DFT results

According to rev-vdW-DF2, gaseous Hf(C17H33N2Si2)(Me) (C17H33N2Si2 has SMILES CC(C)(C)[N-][Si](C)(C)c1cc[c-]([Si](C)(C)[N-]C(C)(C)C)c1) (from the crystal with space group P21/c, 4 formula units per primitive cell, hypothetical packing copied from the Zr analogue) has a total dipole moment of 1.68 D, an average hafnium–nitrogen bond length of 2.098 Å and an average hafnium–carbon bond length of 2.418 Å. According to RPBE on rescaled rev-vdW-DF2 geometries, subsurface interstitial O under the Al-terminated RuAl(100) surface (1.4 O atoms/nm², most stable site 2.15 to 4.3 Å deep) (remark: the same calculation in rev-vdW-DF2 missed its lab check on pure metals) has an absorption energy (O referenced to gas-phase H2O − H2, negative = exothermic) of 2.11 eV and an energy with respect to surface-adsorbed O of 2.98 eV. At the ωB97M-V/SMD//B3LYP-D4 with no outer waters level, [La(HO2)(OH)(H2O)6]+ in water (distorted capped square antiprismatic, singlet, ligand bound by 1 O and 1 OH, protonated at coordinated O; ligand, in any protonation state: peroxide) shows a Wiberg bond order of the La–O bond to the ligand of 0.35, a Wiberg bond order from La to the ligand's OH of 0.20, a lanthanum–hydroxo Wiberg bond order (WBO) of 0.48, a minimum La–water Wiberg bond order of 0.18 and a maximum lanthanum–water bond order (Wiberg) of 0.24. At the DD-RSH-CAM level, Mg on Li's site in ferroelectric LiNbO3 in R3c (remark: this method missed its lab check on levels) shows a ZPL (h⁺ capture at q = 0) of 5.33 eV, a dFC (hole capture, initial charge state 0) of 0.88 eV, a mean phonon energy Eph for capture of a hole by the 0 charge state of 92 meV, a Huang–Rhys factor S (lower bound, hole capture, q = 0) of 9.6, a classical activation energy for non-radiative capture of a hole by the defect with charge 0 of 5.66 eV and a PL band maximum ħω_max for radiative capture of a VBM hole in charge state 0 of 4.46 eV. According to ωB97M-V/SMD//B3LYP-D4, H3PO4-mediated Sc–O bond scission in the Sc2O3 model cluster Sc(OH)2(H2O)-OSc(OH)2(H2O) in water (3 further explicit waters, etchant at 1 mol/L, a path on which the metal first binds the new group) (remark: this method missed its lab check; includes the metal's uptake of water; the metal may hold too few waters; forms with a further bridge, which can be much lower, were left out) has a complexation free energy at 25 °C (reactant complex minus separated reactants) of -94.2 kJ/mol, a ΔG‡(TS1) vs. separated reactants (Sc–O formation, 25 °C) of -90.7 kJ/mol, an intermediate free energy referenced to the free reactants (bond not yet broken, entering group other than water bonded to the metal, 25 °C) of -150.3 kJ/mol, a Gibbs energy at 25 °C of the second transition state, where the scandium–oxygen bond breaks, referenced to infinitely separated reactants of -93.1 kJ/mol and a free energy of the product complex with respect to the isolated reactants at 25 °C of -101.2 kJ/mol. At the r2SCAN level, [1-210](20-21) STGB of hcp Zr (remark: r2SCAN puts another bulk phase lower) shows a radius of the largest empty sphere, measured to the nearest atom center of 2.25 Å. At the transition-state theory on ωB97M-V//r²SCAN+rVV10 level, the reaction [C2H3O2]* + Hf(OtBu)4 → OtBu* + [C2H3O2]Hf(OtBu)3 (Hf(OtBu)4 = tetrakis(tert-butoxo)hafnium) at a full inhibitor layer of acetic acid (bound by AcOH + NH2* → C2H3O2* + NH3; 4.3 per nm²) on amorphous Si3N4 film surface with NH2 and NH site densities of 4.3 and 4.3 nm⁻², respectively (1.16 nm² cell, gas at 10 Pa) (remark: not checked against measurements; a higher saddle may lie on the way; crowded by its periodic images; from a constrained structure, not a true saddle; its edge-sharing tetrahedra may be unusually reactive; one patch of a glass that a learned potential made; the slab has a lower form; with estimated vibrations) shows a log10 of the site-normalised net rate (s⁻¹) at 150 °C, parallel reactions not considered of -25.2, a log10 of the site-normalised net rate (s⁻¹) at 250 °C, parallel reactions not considered of -21.8 and a log10 of the site-normalised net rate (s⁻¹) at 350 °C, parallel reactions not considered of -19.4. At the PBE0-D3(BJ) level, gaseous GaHMe2 shows a total dipole moment of 0.60 D, an energy of the highest occupied molecular orbital of -7.66 eV, a theoretical HOMO–LUMO gap of 6.71 eV, an E_ZPVE of 203.4 kJ/mol, a standard absolute molar entropy, 298 K of 322 J/(mol K) and a harmonic vibrational frequency of the most intense IR band of 1936 cm⁻¹. At the BEEF-vdW on rev-vdW-DF2 geometries level, an ordered monolayer of the sulfonic acid C6H6O3S (R-SO3H → RSO3* + ½ H2, R = phenyl) on Cu(111) (clean surface) (5.21 molecules per nm², 2 per cell) (remark: not checked against measurements) shows an energy of reaction per attached molecule starting from the unfunctionalised substrate and the gas (negative if downhill) of -0.03 eV and a work function of the bare surface of 4.99 eV. According to PBEsol at r²SCAN's lattice, the Zr(Hf)–N(i) pair in monoclinic hafnium(IV) oxide in P21/c (charge -1, at a 3-fold site of O, C1 symmetry, local vibrational mode: the only one, mainly a stretch of O-N) (remark: its lab check passed, but had no case like this) has a harmonic vibrational frequency of 878 cm⁻¹. At the HISS level, a regular O atom near the interface of amorphous HfO2 on amorphous InGaZn4O7 (2.9 Å into the amorphous InGaZn4O7 from interface 2, total charge +1, reaction: O-H → H on another O, sought towards the channel's middle) (remark: one path at one site in one model; the reactants have a lower arrangement; not checked against measurements) shows an Ea (forward) of 0.45 eV and an EFS − EIS of 0.29 eV. According to ωB97M-V//PBE0-D3(BJ), the gas-phase reaction GaCl2Br → GaClBr + Cl (remark: not checked against measurements) has a BDE_298 of 396.1 kJ/mol, a reaction Gibbs free energy at 298 K and 1 bar of 354 kJ/mol, a reaction Gibbs free energy at 500 K and 1 bar of 326 kJ/mol and a reaction Gibbs free energy at 700 K and 1 bar of 297 kJ/mol. According to rev-vdW-DF2, the decomposition of surface-bound CHCCHC to 2 surface-bound CHC fragments on the Ru(0001) facet (remark: this method missed its lab check) has a forward barrier Ea,fwd, referenced to the adsorbed reactant of 1.23 eV. At the r²SCAN+rVV10 level, initially bare α-Al2O3(0001), after adsorbing 10.2 HF per nm² (1.37 nm² cell) (remark: a rebuilt layer, which a real surface needn't reach; from a provisional projection) shows a ⟨ICOHP⟩ of intact O–Al back bonds before modification (lifted surface O bearing 2 added H) of -6.94 eV and an average ICOHP(O–Al) after modification over the back bonds that remain intact for a lifted surface O bound to 2 added H of -5.43 eV. According to HSE06 ΔSCF, an O atom (bonded to 2 Si at 1.65 to 1.66 Å with an angle of 142°; 1.7 Å from the defect's centre; 0.1 Å into the amorphous SiO2 from the Si/SiO2 interface at the channel's upper face) at a Si dangling bond (backed by two Si and one O) (charge 0; spin moment 1 μB; 0.4 Å into the Si from the Si/SiO2 interface at the channel's upper face) in a stack of HfO2/nitrided SiO2 on Si(001) (remark: atoms' shifts narrowly missed their lab check; one small model of the interface; the mean of any spin-split line) has an O 1s binding energy shift with respect to the average peak position within the amorphous SiO2 on top of the channel without the defect of -0.93 eV. According to ωB97X-D3(BJ), gaseous MoOBr (name: bromooxomolybdenum) has a harmonic vibrational frequency of mode 1 of 3 (ascending order) of 135 cm⁻¹, a harmonic vibrational frequency of mode 2 of 3 (ascending order) of 297 cm⁻¹ and a harmonic vibrational frequency of mode 3 of 3 (ascending order) of 1056 cm⁻¹.